DFT results

Task: estimate the MACE-MPA-0 (machine-learned potential) result for Ta4CoAl (P4/mcc).
Answer: bulk modulus B0 218 GPa

Q: What does MS-B86bl give for tungsten replacing titanium (W_Ti) (next to 8 Al and 4 Ti) in Al4AgTi3 (P2/m, no. 10) (x_W = 8.33%)?
A: The electronic DOS in a window of about ±0.4 eV centered on the Fermi energy is 0.643 states/eV per atom.

Task: estimate the HSE result for tungsten replacing rhenium (W_Re) (11-fold site) in Re3P4 (P-1, no. 2) (sublattice concentration 1/15).
Answer: electronic DOS in a window of about ±0.4 eV centered on the Fermi energy 0.281 states/eV per atom

Q: What does GGA-PBEsol give for the (10-10) facet of Ga2Cu3Mg (P63/mmc, no. 194) (d_slab = 10.8 Å)?
A: The WF is 4.60 eV.

Task: estimate the DFT-LDA result for a neutral selenium-on-sulfur antisite (Se_S) in ordered Hf0.75Ti0.25S0.5Se1.5 (C2/m, no. 12) (36-site supercell, all Δμ = 0 relative to the elemental phases) (remark: doubtful: it includes the strain energy of another functional's geometry).
Answer: formation energy E_f 0.58 eV

Q: What does r²SCAN give for the (001) facet of Al2Pd8Hf (Immm, no. 71) (d_slab = 12.2 Å)?
A: The WF is 4.70 eV.

Task: estimate the HSE result for W5Nb2C7 (P-6m2, no. 187).
Answer: E_form -0.21 eV atom⁻¹

Task: estimate the r²SCAN+rVV10 result for the (11-20) facet of Ga2CuNi3Zr2 (P3m1, no. 156) (d_slab = 4.1 Å) (remark: doubtful: it includes the strain energy of another functional's geometry).
Answer: surface energy per unit area 2.17 J/m²

Q: What does DFT-LDA give for hafnium replacing scandium (Hf_Sc) in ordered Sc0.4In0.4Al0.2N (R-3m, no. 166) (sublattice concentration 1/8) (remark: doubtful: it includes the strain energy of another functional's geometry)?
A: The substitution energy E_sub is 0.71 eV.

Task: estimate the HSE result for the (001) facet of HgCsBrI2 (P21/m, no. 11) (d_slab = 8.2 Å).
Answer: computed direct gap Eg,dir 3.483 eV

Task: estimate the r²SCAN result for a neutral rhodium vacancy (V_Rh) (site 1 of 3) in Pt2Rh5 (I4/mmm, no. 139) (35-atom host supercell).
Answer: average displacement of first-nearest-neighbor atoms away from the defect site -0.022 Å and maximum host-atom displacement Δr_max 0.035 Å

Q: What does r²SCAN+D3(BJ) give for S substituting for Te in VPt2Se4Te2 (C2/m) (1 in 6)?
A: The substitution energy E_sub is -0.39 eV.

Q: What does SG4 give for MoNbTa2Se8 (P-6m2, no. 187)?
A: The electronic DOS in a window of about ±0.4 eV centered on the Fermi energy is 0.539 states/eV per atom.

Q: What does GGA-PBEsol give for the (101) surface of Fe5Co3Pt2 (P4/mmm) (10.8 Å film)?
A: The electronic DOS in a window of about ±0.2 eV centered on the Fermi energy is 0.744 states/eV per atom, the spin polarisation near the Fermi level is -46.37 % and the largest on-site spin moment is 3.031 μB.

Task: estimate the HSE result for W substituting for Ti in TiRh3 (Pm-3m) (1 in 8).
Answer: substitution energy E_sub 1.21 eV

Task: estimate the GGA-PBEsol result for In2Ce3LaGe4 (Amm2, no. 38).
Answer: bulk modulus B0 70 GPa